DFT results

compound	space group	system	theory	remark	result
layer of atomic O on the Al-terminated θ-CuAl2(001) surface	-	O at a coverage of 5.5 × 10¹⁸ atoms m⁻²	BEEF-vdW on rescaled rev-vdW-DF2 geometries	the same calculation in rev-vdW-DF2 missed its lab check on pure metals	mean adsorption energy per O atom (O taken from gaseous H2O minus H2, negative if exothermic) -2.24 eV
Ga₂O₃ in the amorphous state	-	O atom (bonded to 3 Ga; 3.47 Å from the defect) at interstitial H (charge -1; as a hydroxyl; nearest metals Ga at 2.5 Å, Ga at 2.5 Å, Ga at 2.8 Å, Ga at 3.0 Å and Ga at 3.0 Å)	LAK on r2SCAN geometries	such values missed their lab check; a learned potential made the glass; metals trap two of the electrons, and in HSE06 such forms are almost never as stable as charge +1; includes a lasting rearrangement of the glass	quadrupole coupling C_Q of ¹⁷O 3.80 MHz
HfO₂/SiO₂/Si₀.₅Ge₀.₅(001) (channel strained to Si)	-	mean line of the regular Si atoms inside the amorphous SiO2 on the channel's upper face in a stack	HSE06 ΔSCF	one small model of the interface; the alloy is an ordered stand-in; includes this model's interface dipole	core-level Si 2p binding energy (from the valence band maximum of Si0.5Ge0.5, calibrated to one measured line) 103.39 eV
HfO₂ in the tetragonal P42/nmc phase with 6.25% scandium and 6.25% tantalum substitution on the cation sublattice	-	fully relaxed Hf₂₈Sc₂Ta₂O₆₄ supercell, one special quasi-random structure	r2SCAN+rVV10	-	effective coordination number of O 3.2; mean bond length of O 2.122 Å
amorphous ZrO2 on amorphous Al2O3	-	O atom (bonded to 1 H at 0.96 Å and 3 Zr at 2.21 to 2.40 Å; bonded to the added H; 0.5 Å into the amorphous ZrO2 from the interface) at interstitial H (charge +1; at the interface) in a stack	HSE06 ΔSCF	atoms' shifts narrowly missed their lab check; one small model of the interface	core-level O 1s binding-energy shift (relative to the same atom without the defect) 2.68 eV
(0001) surface of AlN with three quarters of the outermost aluminum atoms bonded to OH and the remainder to H₂O	-	band of the Al-O stretch of OH bonded to Al (mixed with the motion of the slab's own bonds; 8 modes per cell), cell area 1.0 nm²	r2SCAN+rVV10	the slab has an unscreened polarization field	mean length of the stretching bonds 1.762 Å
monoclinic HfO2	P21/c	Si on Hf's site next to interstitial F, charge -1, C1 symmetry, local vibrational mode: the 3rd highest of 4	DFT-r2SCAN	its lab check passed, but had no case like this	harmonic wavenumber 969 cm-1; harmonic wavenumber (³⁰Si in place of ²⁸Si at the defect's Si) 962 cm-1; harmonic wavenumber (¹⁸O in place of ¹⁶O at an O 1.60 Å from the defect's Si) 944 cm-1
an O vacancy with added N near the interface of amorphous HfO2 on amorphous In2O3	-	1.3 Å into the amorphous In2O3 from interface 1	DFT-HSE06	one site in one model; one charge is only metastable; includes a wider rearrangement of the stack; an unsure charge correction; this method missed its lab check	transition level above valence band of amorphous In2O3 (+3/+2) 3.15 eV